Simulation summary

formula, space group, case, theory, remark, isotropic ⁸⁷Sr hyperfine coupling a [MHz], axial ⁸⁷Sr hyperfine coupling b (A∥ = a + 2b) [MHz]
o-HfO2, "Pca2_1, no. 29", "Sr substituting for Hf complexed with Ta substituting for Hf, charge 0, spin 1/2, about C1 symmetry, nucleus: Sr with 8 O at 2.31 to 3.05 Å, part of the defect, 2.32 Å from the atom with the most spin", HSE, this charge is never the stable one; the electron may be partly the host's own; the isotropic part lacks core polarization, -19.3, -7.11
tetragonal SrTiO3, -, "Ir substituting for Ti, charge 0, spin 1/2, about C1 symmetry, nucleus: Sr with 12 O at 2.65 to 2.87 Å, 3.38 Å from the atom with the most spin", r2SCAN on HSE06 geometries, some of the distortion may be the host's own; the isotropic part lacks core polarization, -0.58, -0.15